## InGaZnO4 in a low-density amorphous state at 5.53 g/cm³, Ga atom (bonded to 4 O; 3.42 Å from the defect) (the lower in coupling of 2 such) at interstitial H (charge +1; as a hydroxyl; nearest metals Ga at 2.3 Å, Zn at 2.6 Å, Zn at 2.7 Å, Ga at 2.9 Å and In at 3.1 Å)
LAK on r2SCAN geometries results
remark: such values missed their lab check; a learned potential made the glass
⁷¹Ga NMR quadrupolar coupling parameter C_Q: -12.8 MHz